Simulation summary

crystal; space group; case; functional; remark; result; lab value
orthorhombic La2PtNi4Sb3; C222; Sb-site As (As_Sb) (5-fold site), 1 of 9 replaced; r²SCAN+rVV10; -; density of states within about 0.4 eV of the Fermi level 0.667 states/eV per atom; -
DyTiGe; -; (001)-oriented film, around 8 Å in thickness; PBEsol; -; "density of states within about 0.2 eV of the Fermi level 2.518 states/eV per atom; spin polarisation near the Fermi level -74.59 %; largest spin moment on one atom 4.654 μB"; -
wurtzite GaP; P63mc; (11-20) surface, 7.7 Å film; PET-OMAD-S+D3(BJ) (machine-learned potential); -; surface energy 1.10 J/m²; GaP (F-43m): surface energy 2 J/m² (single crystal, (111) face, indentation bend fracture)
orthorhombic BaLaNO; Pca2_1; (010) facet, 8.6 Å thick film; r²SCAN; -; ionization potential 1.63 eV; -
Ba2AlSiP; P21/m; -; r²SCAN+D3(BJ); -; computed band gap 0.37 eV; -
trigonal In5GaP6; P3m1; neutral Ga-on-P antisite defect (Ga_P) (site 1 of 6), 36 atoms per supercell; PBEsol; -; largest spin moment on one atom 0.011 μB; -
tetragonal TaNbRu5Co; P4/mmm; Co-site Ni (Ni_Co), 1 of 4 replaced; PBEsol; -; substitution energy -0.27 eV; -
2H-MoS2; P63/mmc; Gd substituting for Mo, 1 in 8; PBEsol+DMFT; -; "largest lasting moment of a d shell in the paramagnet 0.410 μB; largest instantaneous moment of a d shell 1.780 μB"; -
trigonal Mo4S7Te; P3m1; neutral missing Mo atom (v_Mo) (site 4 of 4), 36-atom supercell, referenced to the pure elements; SOGGA11; doubtful: it includes the strain energy of another functional's geometry; formation energy 4.10 eV; -
triclinic Nb4Ru; P-1; neutral missing Nb atom (v_Nb) (next to 12 Nb and 2 Ru), Ru-rich case, periodic cell with 35 atoms; PET-OMAD-S (machine-learned potential); -; formation energy 2.67 eV; -
tetragonal TiPd2Zn3; P4mm; -; PBEsol; -; "density of states within about 0.4 eV of the Fermi level 0.563 states/eV per atom; spin polarisation near the Fermi level 2.33 %; largest spin moment on one atom 0.351 μB"; -
tetragonal Ti2TaNbN4; I4/mmm; N-site S (S_N) (next to 1 Nb, 1 Ta and 4 Ti), 1 of 20 replaced; TM; -; density of states within about 0.4 eV of the Fermi level 0.428 states/eV per atom; -
orthorhombic Pd3CuAu4; Cmmm; -; r²SCAN; -; "density of states within about 0.4 eV of the Fermi level 0.488 states/eV per atom; energy of mixing from Pd3Cu5 and Pd3Au5 in the Cmmm structure -8.359 meV/atom"; -
In3Al3PAs5; Pm; Te substituting for As (site 3 of 5), 1 in 10; r²SCAN; doubtful; substitution energy 1.13 eV; -
tetragonal Mo5Ir4Ni; P4/mmm; -; PBEsol; -; "elastic constant C33 495.4 GPa; elastic constant C44 220.1 GPa; Poisson's ratio (Hill average) 0.270; longitudinal speed of sound in a polycrystal 6.018 km/s; transverse speed of sound in a polycrystal 3.380 km/s; elastic Debye temperature 462.4 K"; -
NaGeCl3; R3c; neutral Cl vacancy, 30-atom cell, from the pure elements; HSE06; doubtful: it includes the strain energy of another functional's geometry; formation energy 3.07 eV; -